Calculated properties

When LaO(IO3) [Cc] is calculated with r²SCAN, the high-frequency dielectric constant is 4.42.

When Nb12AlGe2Te [Fm-3] is calculated with GGA-PBEsol, the shear modulus is 68 GPa and the Young's modulus E is 181 GPa.

When cubic Rb2LiIrH6 [Fm-3m, cubic] is calculated with r2SCAN+rVV10, the enthalpy of formation is -0.40 eV atom⁻¹.

We ran r²SCAN on WAlB MAB phase and found that its plasmonic FOM (−Re ε/Im ε) at 633 nm is 0.00, its spectral reflectance at 633 nm is 38 %, its polarization contrast in reflectance at 633 nm is 16 points and its ratio of the second-largest to the largest principal plasma energy is 0.76.

When tetragonal Y2ScZrSb2 [P-4m2, tetragonal] is calculated with r²SCAN, the volume per atom is 25.6 Å^3/atom.

We ran r2SCAN+rVV10 on trigonal PbBiTe [P-3m1, trigonal] and found that its volume per atom is 36.3 Å^3/atom.

We ran GGA-PBEsol on cubic CaLu3Pd4 [Im-3m, cubic] (wavelength: 633, thickness: 10) and found that its average C_abs/V of a small sphere in water (λ = 700–1350 nm) is 5.2 μm² per μm³ and its ⟨ε2^inter⟩ (λ = 800–2500 nm) is 14.9.

We ran r2SCAN+D4 on orthorhombic SiCl2 [Cmcm, orthorhombic] and found that its ρ is 1.73 g/cm^3.

We ran r2SCAN+rVV10 on orthorhombic BaIn2Br4 [Pmmn, orthorhombic] (remark: or more) and found that its effective electron mass mn* in the direction of largest mass is 50 m0.

We ran HSE on rhombohedral Li8ZrO6 [R-3, rhombohedral] and found that its magnetization M is 0.00 μB per atom.

We ran GGA-PBEsol on hexagonal AcCuPb [P6_3/mmc, hexagonal] and found that its volume per atom is 27.1 Å^3/atom.

We ran r2SCAN+rVV10 on orthorhombic RbLiTlAsO4 [Cmc2_1, orthorhombic] and found that its calculated lowest direct bandgap is 4.36 eV.